{"formula": "elementary step BH₂N(C(CH₃)(NCH₃))(CH₃)* → BH₂* + Me-amd* on the (101̄5) surface of ruthenium", "case": "Me-amd: N,N'-dimethylacetamidinate", "xc": "RPBE//rev-vdW-DF2", "remark": "a lower, chelated state may have been missed", "forward activation barrier from the adsorbed reactant [eV]": 0.41}
{"formula": "AlH(CH₃)Cl* dissociating to AlHCl* + CH₃* on Al/Cu-terminated θ-CuAl₂ (101)", "xc": "RPBE//rev-vdW-DF2", "forward activation barrier from the adsorbed reactant [eV]": 0.58, "transition-state energy referenced to the vapour-phase reactant [eV]": -0.21}
{"formula": "H loss from cyclo[CCH₂CHCHCCHCHCH]* to the surface, giving cyclo[CCHCHCHCCHCHCH]* + H*, on Rh(100)", "xc": "rev-vdW-DF2", "remark": "this method missed its lab check", "forward activation barrier from the adsorbed reactant [eV]": 0.51}
{"formula": "reaction Ir(cod)(Cp)* → Ir(cyclo[CCHCHCHCH])(cod)* + H* on Ir(211) precovered with 1.6 (Cp) per nm²", "case": "1.82 nm² cell, cod: 1,5-cyclooctadiene", "xc": "optB88-vdW//rev-vdW-DF2", "remark": "the same calculation in rev-vdW-DF2 missed its lab check on clean surfaces' barriers; an adsorbate's ring lies on the surface, and has nearly left its metal; the barrier may be far too high, as the path may not begin at the reactant's lowest pose", "forward activation barrier from the adsorbed reactant [eV]": 1.02}
{"formula": "the reaction Mo((CH3)3CN)2(N(CH3)2)2* → Mo((CH3)3CN)2(N(CH3)2)* + N(CH3)2* on Mo(321) precovered with 9.0 NH per nm²", "case": "1.67 nm² cell", "xc": "optB88-vdW//rev-vdW-DF2", "remark": "the same calculation in rev-vdW-DF2 missed its lab check on clean surfaces' barriers; the layer rearranges into a higher form than its reference, and a lower one may exist; it may split as it lands; the search may have missed a lower arrangement of the layer", "forward activation barrier from the adsorbed reactant [eV]": 0.34}
{"formula": "the reaction Zr(CH3C(CH2)CH3)Cl3* → ZrCl3* + CH3C(CH2)CH3* on Al-terminated D023-ZrAl3(110)", "xc": "optB88-vdW//rev-vdW-DF2", "remark": "the same calculation in rev-vdW-DF2 missed its lab check", "forward activation barrier from the adsorbed reactant [eV]": 1.21}
{"formula": "SiH₂I₂(ad) → SiHI₂(ad) + H(ad) on Ni/Si-terminated NiSi(111) precovered with CO at 8.6 × 10¹⁴ cm⁻²", "case": "1.16 nm² of surface per periodic cell", "xc": "rev-vdW-DF2", "remark": "this method missed its lab check on clean surfaces' barriers; the surface itself rearranges; it may split as it lands; the layer rearranges into a higher form than its reference, and a lower one may exist; the barrier may be too low, as DFT didn't follow the whole path", "forward activation barrier from the adsorbed reactant [eV]": 1.89}
{"formula": "reaction AlH(CH3)2* → AlH(CH3)* + CH3* on Al-terminated RuAl(100) precovered with 2.5 acac per nm²", "case": "1.61 nm² cell, acac: acetylacetonate", "xc": "optB88-vdW//rev-vdW-DF2", "remark": "the same calculation in rev-vdW-DF2 missed its lab check on clean surfaces' barriers; the layer rearranges into a higher form than its reference, and a lower one may exist", "forward activation barrier from the adsorbed reactant [eV]": 1.11, "activation energy of the reverse reaction from the separately adsorbed products [eV]": 2.01, "transition-state energy referenced to the vapour-phase reactant [eV]": -0.49}
{"formula": "the reaction CH3CH2CH2CH2* → CH3CH2CH2CH* + H* on Si/Ti-terminated C54-TiSi2(131) (axes a < b < c)", "xc": "rev-vdW-DF2", "remark": "this method missed its lab check", "forward activation barrier from the adsorbed reactant [eV]": 0.78}
{"formula": "SiHCl₃(ads) → SiCl₃(ads) + H(ads) on Mo₃Si(110) (Si termination, I precoverage 5.9 nm⁻²)", "case": "1.35 nm² of surface per periodic cell", "xc": "rev-vdW-DF2", "remark": "this method missed its lab check on clean surfaces' barriers; the barrier may be too high, as the path starts above the reactants' lowest state; the layer rearranges into a higher form than its reference, and a lower one may exist", "forward activation barrier from the adsorbed reactant [eV]": 1.61, "transition-state energy referenced to the vapour-phase reactant [eV]": 1.31}
{"formula": "cleavage of CH₃CHC* into CH₂CHC* and H* on Al/Cu-terminated η2-CuAl(001) (setting with b shortest and a longest)", "xc": "r²SCAN+rVV10//rev-vdW-DF2", "remark": "the same calculation in rev-vdW-DF2 missed its lab check; the barrier may be too low, as DFT didn't follow the whole path", "forward activation barrier from the adsorbed reactant [eV]": 1.24}
{"formula": "the reaction MoO2Br2* → MoOBr2* + O* on Si-terminated tetragonal MoSi2(112) precovered with 6.5 Br per nm²", "case": "1.24 nm² cell", "xc": "rev-vdW-DF2", "remark": "this method missed its lab check on clean surfaces' barriers; the surface itself rearranges; it may split as it lands; the layer has a lower arrangement that the search missed; the saddle has no imaginary mode on a rigid slab", "forward activation barrier from the adsorbed reactant [eV]": 1.13}
{"formula": "reaction Ni(CO)4* → Ni(CO)3* + CO* on Ni-terminated δ-Ni2Si(100) (axes b < a < c) precovered with 7.6 H per nm²", "case": "1.05 nm² of surface per periodic cell", "xc": "RPBE//rev-vdW-DF2", "remark": "the layer rearranges into a higher form than its reference, and a lower one may exist; an adsorbed state may be short-lived; it may split as it lands; the barrier may be too high, as the path starts above the reactants' lowest state", "forward activation barrier from the adsorbed reactant [eV]": 0.55}